## Ti2Ru3Ga (P-3m1), neutral Ru vacancy defect (next to 3 Ga and 5 Ti), 36-site supercell
r2SCAN results
near-Fermi-level density of states (DOS, window half-width ≈ 0.4 eV): 0.555 states/eV per atom

## RhNiAuIn (F-43m), neutral Ni vacancy defect, 32-site supercell
r2SCAN results
near-Fermi-level density of states (DOS, window half-width ≈ 0.4 eV): 0.591 states/eV per atom

## Hf4FeGa (P4/mcc), Pb replacing Ga, 1 in every 4 substituted
TASK results
near-Fermi-level density of states (DOS, window half-width ≈ 0.4 eV): 0.813 states/eV per atom

## AlB2-type chromium diboride, Sn replacing Cr, 5.56% Sn doping
r2SCAN results
near-Fermi-level density of states (DOS, window half-width ≈ 0.4 eV): 0.341 states/eV per atom
spin polarization near EF: 55.40 %
total magnetic moment per cell: 36.03 μB
largest local magnetic moment (spin contribution): 2.229 μB

## Hf2PbC (P63/mmc), P substituting for C, 1 in 8
PBEsol results
near-Fermi-level density of states (DOS, window half-width ≈ 0.4 eV): 0.386 states/eV per atom

## Fe6Si (R-3m), Cr replacing Fe (next to 8 Fe), 1 in every 24 substituted
r2SCAN results
remark: doubtful
near-Fermi-level density of states (DOS, window half-width ≈ 0.4 eV): 0.627 states/eV per atom
spin polarization near EF: -35.15 %
total magnetic moment per cell: 53.62 μB
largest local magnetic moment (spin contribution): 2.710 μB

## Ti3Ta2Nb2N7 (Cm), neutral Ti vacancy defect (site 1 of 3), 42-site supercell
r2SCAN results
near-Fermi-level density of states (DOS, window half-width ≈ 0.4 eV): 0.426 states/eV per atom

## full-Heusler MnCo2Al, Ni replacing Co, 12.5% Ni doping
MGGAC results
near-Fermi-level density of states (DOS, window half-width ≈ 0.4 eV): 0.562 states/eV per atom
spin polarization near EF: 25.25 %
total magnetic moment per cell: 17.38 μB
largest local magnetic moment (spin contribution): 3.123 μB

## UCoGa (P-62m)
BEEF-vdW results
near-Fermi-level density of states (DOS, window half-width ≈ 0.4 eV): 1.397 states/eV per atom
spin polarization near EF: 47.44 %
largest local magnetic moment (spin contribution): 1.652 μB

## W5Mo7 (C2/m)
PBEsol results
near-Fermi-level density of states (DOS, window half-width ≈ 0.4 eV): 0.574 states/eV per atom
GH: 140.1 GPa
Young's modulus (Voigt–Reuss–Hill average): 363.5 GPa
νH: 0.297
longitudinal wave speed cL in a polycrystal: 5.845 km/s
transverse wave speed cT in a polycrystalline solid: 3.138 km/s

## WTiMo2S8 (Imm2)
SOGGA11 results
near-Fermi-level density of states (DOS, window half-width ≈ 0.4 eV): 0.279 states/eV per atom

## TaNb2Ge2 (P4/mbm)
rVV10 results
near-Fermi-level density of states (DOS, window half-width ≈ 0.4 eV): 0.554 states/eV per atom